Computed values

H–Si(100)(2×1) with one Si–H bond per dimer atom, band of the C-H stretch of CH2 bonded to C and N (the lower in wavenumber of 2 such; one mode per cell) at the reacting site after the step Si-H* + Hf(NEtMe)4 → Si-NEtMe* + HfH(NEtMe)3, 1.2 nm² cell / rev-vdW-DF2 (remark: not checked against measurements; the product may have lower forms) / infrared intensity (per cell, field normal to the surface) 0.2 km/mol
a-SiO2 (4.1 OH/nm²), band of the O-H stretch of OH bonded to Si (one mode per cell) at the reacting site before the step O-H* + SiMe3(OEt) → O-SiMe3* + EtOH, 1.5 nm² cell / rev-vdW-DF2 (remark: not checked against measurements; one small patch, and a learned potential made the glass) / infrared intensity (per cell, field normal to the surface) 3.7 km/mol
β-Si3N4(0001) with NH2 and NH coverages of 6.0 and 6.0 nm⁻², band of the free N-H stretch of weakly hydrogen-bonded NH2 bonded to Hf and Si (one mode per cell) at the reacting site before the step N-HfCl3* + NH3 → N-HfCl2(NH2)* + HCl (earlier: HfCl4 binds at N-H and loses Cl as HCl), 1.5 nm² cell / GGA-PBEsol (remark: not checked against measurements) / infrared intensity (per cell, field normal to the surface) 0.0 km/mol